Computed values

2H-WTe$_2$
functional: vdW-DF2
volume per atom: 29.6 Å^3/atom

ZnAl$_2$Se$_4$, isolated sheet
functional: GGA-PBE
remark: without LO-TO splitting
highest phonon wavenumber at q = 0 (without LO–TO splitting): 457 cm⁻¹

Mg$_3$Cr$_6$Pt$_5$Cd (space group R3m, No. 160)
functional: GGA-PBE
volume per atom: 19.2 Å^3/atom

PbFCl-type LaOCl, biaxially strained by +3% in the (100) plane
functional: GGA-PBE
remark: without LO-TO splitting
highest phonon wavenumber at q = 0 (without LO–TO splitting): 444 cm⁻¹

ZnSiN$_2$ (space group P$\bar{6}$m2, No. 187)
functional: r2SCAN meta-GGA
cell parameter a: 3.310 Å
c: 4.210 Å
density ρ: 5.050 g/cm^3
average distance from each atom to its closest neighbor: 1.911 Å

KLaHf$_2$O$_6$ (space group I$\bar{4}$2m, No. 121)
functional: GGA-PBEsol
E$_{form}$: -3.38 eV atom⁻¹

AgIn (space group Pm$\bar{3}$m, No. 221)
functional: PBE+D3
density of electronic states g(E) within roughly 0.2 eV on either side of the Fermi level: 0.394 states/eV per atom
average Fermi velocity: 12.13 10⁵ m/s

Hf$_3$ZrS$_5$Se$_3$ (space group Cm, No. 8)
functional: rev-vdW-DF2
effective mass of electrons: 0.54 mₑ

GeSi$_2$O$_6$ (space group C222, No. 21), +2% uniaxial deformation along [001], cell otherwise fixed
functional: PET-OMat-S (machine-learned potential)
strain energy per atom: 3.080 meV per atom
σ$_{uniaxial}$ (tensile > 0): 3.291 GPa

Zr4SiGe3 (space group Pmm2)
functional: GGA-PBE
E$_{form}$: -0.56 eV atom⁻¹

Cu2ZnTiS4 (space group I-42m)
functional: GGA-PBEsol
volume per atom: 18.3 Å^3/atom

ZnSiP2 (space group Ama2)
functional: r2SCAN meta-GGA
calculated band gap: 0.15 eV
experiment: ZnSiP2 (chalcopyrite, I-42d): band gap = 2.1 eV

Al$_6$N$_5$P (space group Cm, No. 8)
functional: PBEsol+D3
hole effective mass (harmonic mean over directions): 0.370 mₑ

Zr$_3$CN (space group R$\bar{3}$, No. 148), -3% equibiaxial strain in (0001), other strain components zero
functional: PW91
calculated band gap: 0.00 eV

rutile ZnF$_2$, biaxially strained by +1.6% in the (001) plane
functional: GGA-PBE
effective mass of electrons: 0.44 mₑ

Tb2Cr6Fe6Ni5 (space group R-3m)
functional: GGA-PBE
cell parameter a: 8.396 Å
c: 12.32 Å

Pd$_4$SiGe$_3$ (space group Pm, No. 6)
functional: MACE-MPA-0 (machine-learned potential)
Hill-averaged shear modulus G$_H$: 43.69 GPa
Hill-averaged Young's modulus: 116.4 GPa

SiSn (space group Cm, No. 8)
functional: GGA-PBEsol
density of electronic states g(E) within roughly 0.2 eV on either side of the Fermi level: 0.061 states/eV per atom

Zr6TiGeO16 (space group C2), -3.6% biaxial strain in the (001) plane
functional: GGA-PBEsol
calculated minimum direct energy gap: 3.619 eV

TiMoSi (space group P3m1, No. 156)
functional: DFT-LDA
density of electronic states g(E) within roughly 0.2 eV on either side of the Fermi level: 0.632 states/eV per atom
average Fermi velocity: 3.182 10⁵ m/s

BaCaTi$_2$O$_6$ (space group I$\bar{4}$2m, No. 121), +3.6% equibiaxial strain in (100), other strain components zero
functional: PET-MAD-S 1.6 (machine-learned potential)
strain energy per atom: 37.93 meV per atom
average of the two in-plane principal stresses (tension taken as positive): 12.90 GPa

GaAlPSb (space group Pmm2)
functional: PW91
E$_{form}$: -0.30 eV atom⁻¹

Mn$_6$AlGaC$_2$ (space group Fm$\bar{3}$m, No. 225), [111] axis strained uniaxially by +1.6%
functional: GGA-PBE
spin polarization near the Fermi level: -38.92 %
max. atomic spin moment m$_s$: 1.361 Bohr magnetons
strain energy per atom: 2.224 meV per atom
σ$_{uniaxial}$ (tensile > 0): 4.048 GPa

hcp Cu
functional: BLYP
Debye temperature Θ$_D$ from the average sound velocity: 309.0 K
experiment: Cu (fcc, Fm-3m): Debye temperature = 344 K

AlBNP (space group P3m1), -1% biaxial strain in the (0001) plane
functional: r2SCAN meta-GGA
effective mass of electrons: 0.42 mₑ

Cd2SSe (space group P3m1), -0.75% uniaxial strain along [0001]
functional: GGA-PBE
volume per atom: 27.8 Å^3/atom

TaNb$_2$N$_3$ (space group P$\bar{6}$m2, No. 187), biaxially strained by +0.75% in the (0001) plane
functional: GGA-PBEsol
volume per atom: 10.8 Å^3/atom

cubic SbRb$_3$ (space group Fm$\bar{3}$m, No. 225)
functional: HSE06@PBE
calculated band gap: 1.08 eV
experiment: band gap = 1.0 eV (β)

YGa3N4 (space group R-3m)
functional: GGA-PBE
volume per atom: 11.0 Å^3/atom

KCoO$_2$ (space group I$\bar{4}$, No. 82), biaxially strained by -1.5% in the (001) plane
functional: GGA-PBE
max. atomic spin moment m$_s$: 2.178 Bohr magnetons
strain energy per atom: 1.446 meV per atom
average of the two in-plane principal stresses (tension taken as positive): -0.958 GPa

ZrSe$_2$, isolated sheet
functional: r2SCAN meta-GGA
effective mass of electrons: 0.42 mₑ

CoSbS (space group P2$_1$3, No. 198)
functional: PW91
remark: without LO-TO splitting
highest phonon wavenumber at q = 0 (without LO–TO splitting): 337 cm⁻¹